r²SCAN+rVV10 gives the reaction O-H* + PCl3 → O-PCl2* + HCl on dehydrated a-SiO2 (1.4 free OH nm⁻², strained and exposed Si) (slab cell with a surface area of 1.45 nm²) (remark: one patch of a glass that a learned potential made; the slab has a lower form) a d_TS(H–Cl) of the bond formed in the reaction of 2.14 Å, a d_TS(P–O) of the bond formed in the reaction of 2.22 Å, a d_TS(O–H) of the bond cleaved in the reaction of 0.98 Å, a d_TS(P–Cl) of the bond cleaved in the reaction of 2.33 Å and a lower bound on the imaginary frequency of the transition state of 86 cm⁻¹.